Computed values

methylated amorphous SiO2 (a model of SiOCH), with 2.8 Si-CH3 and 1.4 OH per nm², carrying the product of O-H* + RuCpEt(CO)2 → O-RuEt(CO)2* + CpH, H2 adsorbed, 1.45 nm² supercell; rev-vdW-DF2//r2SCAN+rVV10 (remark: not checked against measurements; one patch of a glass that a learned potential made; the adsorbed molecule has a nearly broken bond; the slab may have a lower form); energy of molecular adsorption, with negative values meaning bound 0.06 eV